{"compound": "rhombohedral MgTl₂N₂", "space_group": "R3̄m, #166", "method": "MACE-MPA-0 (machine-learned potential)", "bulk modulus [GPa]": 83}
{"compound": "orthorhombic MgInAlO₄", "space_group": "Imma, #74", "system": "-2.25% biaxial strain in the (001) plane", "method": "r²SCAN", "V/N [Å^3/atom]": 11}
{"compound": "tetragonal LuYAl₂O₆", "space_group": "P4/mmm, #123", "method": "PBEsol", "calculated smallest direct gap [eV]": 3.146}
{"compound": "tetragonal Sc₂AlN₃", "space_group": "I4/mmm, #139", "method": "r²SCAN", "V/N [Å^3/atom]": 11}
{"compound": "PbSrSn2O6", "space_group": "Fm-3m", "method": "MACE-MPA-0 (machine-learned potential)", "bulk modulus [GPa]": 133}
{"compound": "InAlO3", "space_group": "P63/mmc", "system": "+2% biaxial strain in the (10-10) plane, other dimensions held", "method": "HSE06@PBE", "calculated band-gap energy [eV]": 3.4}
{"compound": "orthorhombic CsCdClI₂", "space_group": "Pmmm, #47", "system": "-1% biaxial strain in the (010) plane", "method": "PBE", "remark": "doubtful", "electron effective mass m* [m₀]": 0.43}
{"compound": "3R-CuInO₂", "system": "-3% uniaxial strain along [0001]", "method": "PBE", "calculated band-gap energy [eV]": 0.4}